Computed values

compound & symmetry & case & functional & result \\
\hline
C2 Hf3 N5 Zr4 & I4mm & - & PBE & density of states N(E) averaged over approximately E_F ± 0.4 eV 0.260 states/eV per atom \\
HfTi4Se10 & P-3m1 & -0.75% uniaxial strain along [1-100] & optB88-vdW & density of states N(E) averaged over approximately E_F ± 0.4 eV 0.287 states/eV per atom \\
C1 Hf2 N1 & C2 & under biaxial strain of +2.25% in the (001) plane & SCAN & density of states N(E) averaged over approximately E_F ± 0.4 eV 0.222 states/eV per atom; energy relative to the unstrained structure 20.67 meV per atom; average in-plane stress (tensile positive) 12.21 GPa \\
Hf1 Mo3 N6 Ti2 & P3m1 & +1.6% biaxial strain in (0001), no Poisson relaxation & PBEsol & density of states N(E) averaged over approximately E_F ± 0.4 eV 0.417 states/eV per atom; energy relative to the unstrained structure 10.61 meV per atom; average in-plane stress (tensile positive) 10.46 GPa \\